Simulation summary

InAlSe₂ [#2] / PBEsol / polycrystalline transverse sound velocity: 1.612 km/s / Debye temperature (elastic): 180.4 K
Fe4Te3SeS4 [Cm] / PET-OMat-S (machine-learned potential) / polycrystalline transverse sound velocity: 3.147 km/s / Debye temperature (elastic): 400.7 K
Hf3ZrPd4Ge4 [Pm] / PBEsol / polycrystalline transverse sound velocity: 2.753 km/s / Debye temperature (elastic): 358.9 K
Sn5Si [Cmc21] / PET-OMat-S (machine-learned potential) / polycrystalline transverse sound velocity: 1.947 km/s / Debye temperature (elastic): 194.2 K
HfZr3Co4Ni4In4 [P-43m] / SevenNet-l3i5 (machine-learned potential) / polycrystalline transverse sound velocity: 1.921 km/s / Debye temperature (elastic): 257.9 K
Y₂Ag₂TeS₃ [#8] / r2SCAN / polycrystalline transverse sound velocity: 2.297 km/s / Debye temperature (elastic): 266.3 K
Na6H2ClF3 [Cm] / PBEsol / polycrystalline transverse sound velocity: 3.040 km/s / Debye temperature (elastic): 411.3 K
YSc5Ga2O2 [Amm2] / r2SCAN / polycrystalline transverse sound velocity: 3.842 km/s / Debye temperature (elastic): 488.6 K
FeCo₅B₂ [#4] / PET-OMat-S (machine-learned potential) / polycrystalline transverse sound velocity: 3.353 km/s / Debye temperature (elastic): 528.7 K
Fe₃Pd₅ [#123] / PBEsol / polycrystalline transverse sound velocity: 2.774 km/s / Debye temperature (elastic): 387.5 K
Ti₃CrN₄ [#166] / r2SCAN / polycrystalline transverse sound velocity: 5.925 km/s / Debye temperature (elastic): 927.0 K
Ta2Si3Ge [Amm2] / PET-OMat-S (machine-learned potential) / polycrystalline transverse sound velocity: 3.451 km/s / Debye temperature (elastic): 459.3 K
In4Al3GaN2As6 [Cm] / PET-OMat-S (machine-learned potential) / polycrystalline transverse sound velocity: 2.662 km/s / Debye temperature (elastic): 312.6 K
ScMn3S4 [Pm-3m] / PET-OMat-S (machine-learned potential) (remark: not the ground state) / polycrystalline transverse sound velocity: 3.266 km/s / Debye temperature (elastic): 418.8 K
Na₄MgSiGeSe₆ [#1] / SevenNet-l3i5 (machine-learned potential) / polycrystalline transverse sound velocity: 1.989 km/s / Debye temperature (elastic): 226.2 K
Cs₄Rb₄TeSe₃ [#107] / PBEsol / polycrystalline transverse sound velocity: 1.260 km/s / Debye temperature (elastic): 116.7 K
Ga₄SeSTe₄ [#8] / PET-OMat-S (machine-learned potential) / polycrystalline transverse sound velocity: 1.796 km/s / Debye temperature (elastic): 188.5 K
Pd₅PtCu₄ [#10] / EAM (force field) / polycrystalline transverse sound velocity: 1.960 km/s / Debye temperature (elastic): 274.6 K
HfScZr₆Sb₄P₄ [#8] / PET-OMAD-S (machine-learned potential) / polycrystalline transverse sound velocity: 3.104 km/s / Debye temperature (elastic): 374.7 K
HfTi2Cu3Ga3 [Amm2] / PET-OMat-S (machine-learned potential) / polycrystalline transverse sound velocity: 2.751 km/s / Debye temperature (elastic): 368.4 K
FrK₂AgAu₂Bi₂ [#12] / PBEsol / polycrystalline transverse sound velocity: 1.190 km/s / Debye temperature (elastic): 123.7 K
CdZn₂Te₃ [#44] / PBEsol / polycrystalline transverse sound velocity: 1.860 km/s / Debye temperature (elastic): 199.8 K
AgHg2GaSe2S2 [Fmm2] / PET-OMat-S (machine-learned potential) / polycrystalline transverse sound velocity: 1.620 km/s / Debye temperature (elastic): 182.2 K
Cu₂In₃GaTe₈ [#22] / MACE-MPA-0 (machine-learned potential) (remark: doubtful: it relaxed to a cell whose proportions differ from the given one's by over 8%) / polycrystalline transverse sound velocity: 1.436 km/s / Debye temperature (elastic): 149.1 K